First-principles data

We ran r2SCAN+rVV10 on antiperovskite Ca3NSb and found that its me* is 0.20 m₀.
We ran vdW-DF-C09 on CsBiSe2 [R-3m] and found that its me* is 0.17 m₀.
We ran PBE on wurtzite boron phosphide [P63mc, hexagonal] (+2.4% isotropic strain within the (11-20) plane) (remark: doubtful) and found that its me* is 0.36 m₀. Experiment gives unstrained BP (zincblende, F-43m) an electron mass of 0.67 m_e (300 K).
When 3C-silicon carbide [F-43m, cubic] (+3% equibiaxial strain in (110), other strain components zero) is calculated with PBEsol, the me* is 0.30 m₀. In experiments on unstrained SiC (3C, F-43m), the electron mass is 0.32 m_e (conductivity).
We ran PBEsol on ordered Sn0.5Si0.5O2 [I-4, tetragonal] (ε_[001] = -1.2%, uniaxial) and found that its me* is 0.60 m₀.
When PbSb2O6 [P-31m] (+2% biaxial strain in the (0001) plane) is calculated with LDA, the me* is 0.43 m₀.
We ran PBE+D3(BJ) on Ba3Al3SiGe2H3 [R3, rhombohedral] and found that its me* is 0.24 m₀.
We ran r2SCAN on antifluorite Rb2S [Fm-3m] (+2.25% uniaxial strain along [001], other dimensions held) and found that its me* is 0.36 m₀.
We ran GLLB-SC on ZrSiC2 [R3m, rhombohedral] and found that its me* is 0.60 m₀.
We ran PBE on antifluorite lithium sulfide [Fm-3m, cubic] (-2.4% isotropic strain within the (111) plane) and found that its me* is 0.39 m₀.
When NaCl (sodium chloride) is calculated with PW91, the me* is 0.40 m₀.
When zinc-blende Si0.5Ge0.5 (-0.5% isotropic strain within the (001) plane) is calculated with PBE, the me* is 0.27 m₀.
When B1 strontium selenide is calculated with PBE, the me* is 0.39 m₀.
We ran r2SCAN+D3(BJ) on InGaAlP3 [P3m1, trigonal] (uniaxially strained by +2.4% along [0001], zero transverse strain) and found that its me* is 0.14 m₀.
When YAlN2 [P3m1, trigonal] (+2% isotropic strain within the (0001) plane) is calculated with LDA, the me* is 0.25 m₀.
When Si2N2O (disilicon dinitride oxide) [Cmc21, orthorhombic] (P = 4 GPa) is calculated with PBE+D3(BJ), the me* is 0.56 m₀.